{"compound": "TaSi3Ge4", "space_group": "P-43m", "method": "GFN1-xTB (tight binding)", "Poisson's ratio (Hill average)": 0.388, "longitudinal speed of sound in a polycrystal [km/s]": 4.525, "transverse speed of sound in a polycrystal [km/s]": 1.935, "elastic Debye temperature [K]": 229.3}
{"compound": "TiNiSi", "space_group": "F-43m", "method": "PBE+SOC", "Poisson's ratio (Hill average)": 0.253, "longitudinal speed of sound in a polycrystal [km/s]": 7.396, "transverse speed of sound in a polycrystal [km/s]": 4.256, "elastic Debye temperature [K]": 577.5}